Computed values

compound & space group & system & functional & result \\
\hline
MgCu2SbS4 & I-42m & - & hybrid DFT (HSE06) & calculated band gap 0.00 eV \\
Ag₅BiF₈ & C2/m, no. 12 & on the lattice of Ag5InF8 & DFT-PBEsol & lowest optical phonon at the zone centre (negative if imaginary) -43.77 cm⁻¹ \\
α-selenium dioxide & - & -1% biaxial strain in the (001) plane & r²SCAN+D3(BJ) & calculated band gap 4.01 eV \\
Mg₂AgAlTe₄ & I4̄2m, no. 121 & - & DFT-PBEsol & bulk modulus 42 GPa \\
TaNiGa & P6̄m2, no. 187 & - & DFT (LDA) & formation energy -0.34 eV/atom \\
LaScAg₂F₈ & I4/mmm, no. 139 & - & DFT (r2SCAN) & highest zone-centre vibration of the computed cell 456.9 cm⁻¹ \\
Hf2RhZn & P4/mmm & - & DFT-PBEsol & lowest optical phonon at the zone centre (negative if imaginary) 89.57 cm⁻¹ \\
SrPd₃PtAg & R3m, no. 160 & - & DFT-PBEsol & formation energy -0.34 eV/atom \\